Crystal  Symmetry  System  Theory  Remark  ΔE_f [eV]
Hf6NiSb2  P31m  neutral Sb vacancy, 27-atom cell, from the pure elements  DFT-LDA  doubtful: it includes the strain energy of another functional's geometry  4.72
RbLuSe2  R-3m  neutral Se vacancy, 28-atom cell, from the pure elements  MACE-MPA-0 (machine-learned potential)  -  3.98
W3MoSe7Te  P3m1  neutral Se vacancy (site 6 of 7), 36-atom cell, from the pure elements  DFT (PBE)  doubtful: it includes the strain energy of another functional's geometry  2.72
La2C2IBr  -  neutral Br antisite on the I site in a sheet, 24-atom cell, from the pure elements  SevenNet-0 (machine-learned potential)  -  -0.64
ZrPt3Si4  Pm  neutral Pt antisite on the Si site (site 4 of 4), 32-atom cell, from the pure elements  DFT (PBE)  -  0.05
MgHgZnTe3  P3m1  neutral Mg antisite on the Zn site, 24-atom cell, from the pure elements  PET-OMAD-S+D3(BJ) (machine-learned potential)  -  -0.95
TaS2  -  neutral Ta vacancy defect in a sheet, 36-atom cell, S-rich  optB88-vdW  doubtful: it includes the strain energy of another functional's geometry  -0.50
CuAu-ordered GaAs0.5Sb0.5  -  neutral F in an interstitial position, 32-atom cell, from the pure elements  DFT (PBEsol)  doubtful  -1.94